WC predicts that NbPdSi in Pnma (+2% strain along [100], no Poisson relaxation) has an electronic density of states near the Fermi level (within about 0.4 eV) of 0.569 states/eV per atom.
MVS gives C10H14O4Pt in P-1 (3 GPa) a calculated E_g of 2.52 eV.
PET-MAD-S 1.6 (machine-learned potential) predicts that Ag3AsO4 in P-43n (-2% biaxial strain in the (001) plane) has an energy difference ΔE with respect to the unstrained lattice of 2.931 meV/atom and an average in-plane normal stress (+ tensile, − compressive) of -1.677 GPa.
PBEsol predicts that Ta2Co3NiSi6 in R3m (3 GPa) has an electronic density of states near the Fermi level (within about 0.4 eV) of 0.359 states/eV per atom.